Computed values

ordered Bi2S1.5Se1.5 (C2/m), nanosheet, 1 layer thick; PBE+D3(BJ); calculated bandgap: 0.93 eV